Al₃PSb₂ (space group Imm2, no. 44) (under biaxial strain of +1.5% in the (001) plane) was studied in PBEsol, where its elastic strain energy equals 3.169 meV atom⁻¹ and its mean biaxial stress (tension positive) equals 1.302 GPa.

Within HSE06, Cd₄SnSiO₈ (space group F4̄3m, no. 216) (remark: doubtful) is found to have a hole conductivity effective mass (directional harmonic mean) of 1.282 m_e.

AuNa2Ag (space group I-4m2) was studied in HSE06 (remark: doubtful: the cell and its end members may not have kept one structure), where its enthalpy of mixing ΔH_mix from the I4/mmm end members AuAg₃ and AuNa₃ equals -25.57 meV atom⁻¹.

Within HSE06, Pt₄BP (space group P4/mmm, no. 123) is found to have a theoretical E_g of 0.00 eV.

Within HSE06, RuCu₃ (space group Pm3̄m, no. 221) is found to have a K_0 of 175 GPa.

Within HSE03, BaHOAt (space group C2/m, no. 12) is found to have a transverse elastic wave velocity in the polycrystal of 0.978 km/s and an elastic Debye temperature θ_D of 106.3 K.

MgYRh₄ (space group F4̄3m, no. 216) was studied in PBEsol, where its K_0 equals 172 GPa.

Sc₆CuAuIn₄ (space group I4/mmm, no. 139) was studied in PBEsol, where its volume equals 20.4 A^3/atom.

Ti₂Sn (space group P6₃/mmc, no. 194) (under biaxial strain of +1.5% in the (0001) plane) was studied in r2SCAN, where its frequency of the lowest Γ-point optical mode (negative values denote imaginary frequencies) equals 86.68 cm-1.

Within PBEsol, Y₄ScInN₆ (space group Pm, no. 6) is found to have a hole conductivity effective mass (directional harmonic mean) of 0.394 m_e, a Hill shear modulus of 110.2 GPa, a Hill-averaged Young's modulus of 272.4 GPa, a highest Γ-point phonon frequency of the simulation cell of 595.6 cm-1, an enthalpy of mixing ΔH_mix from the P2/m end members Sc₅InN₆ and Y₅InN₆ of 28.52 meV atom⁻¹ and a Voigt-Reuss-Hill Poisson ratio ν_VRH of 0.235.

Within r2SCAN, SrAcAlO4 (space group I4mm) (remark: doubtful) is found to have a hole conductivity effective mass (directional harmonic mean) of 1.933 m_e.

Within WC, Ti2VNi (space group P4/mmm) is found to have a DOS within ~0.2 eV of E_F of 1.141 states/eV per atom and a mean Fermi velocity ⟨v_F⟩ of 2.959 10⁵ m/s.

K₂InBiI₄Br₂ (space group P1, no. 1) was studied in r2SCAN, where its theoretical E_g equals 1.46 eV.

Within PET-OMat-S (machine-learned potential), CsKIn₂O₂ (space group Cm, no. 8) (sheared by +1.2% between the [001] and [010] axes) is found to have a frequency of the lowest Γ-point optical mode (negative values denote imaginary frequencies) of 48.88 cm-1.

Li₃NbS₃Te (space group R3m, no. 160) (ε_biax = +2% in the (0001) plane, all other strains zero) was studied in HSE06, where its theoretical E_g^dir equals 3.375 eV.

Within RPA@r²SCAN, Fe4Si3Ge (space group Im-3m) is found to have an enthalpy of mixing ΔH_mix from the Pm3̄m end members FeSi and FeGe of 26.05 meV atom⁻¹.